## the gas-phase reaction YCp2(NEtMe) → YCp2 + NEtMe
CCSD(T)//PBE0-D3(BJ) results
remark: not checked against measurements; the program warned about an electronic state
bond dissociation enthalpy at 298 K: 360.5 kJ/mol

## the gas-phase reaction BMeF2 → BF2 + Me
PBE0-D3(BJ) results
remark: not checked against measurements
bond dissociation enthalpy at 298 K: 448.7 kJ/mol
reaction entropy at 298 K and 1 bar: 152 J/(mol K)

## gas-phase reaction Ti(tBu)Cl3 → TiCl3 + tBu
CCSD(T)//PBE0-D3(BJ) results
bond dissociation enthalpy at 298 K: 212.5 kJ/mol

## the gas-phase reaction Si(OMe)3(iPr-amd) → Si(OMe)3 + iPr-amd, iPr-amd: N,N'-diisopropylacetamidinato
ωB97M(2)//PBE0-D3(BJ) results
remark: not checked against measurements
bond dissociation enthalpy at 298 K: 430.9 kJ/mol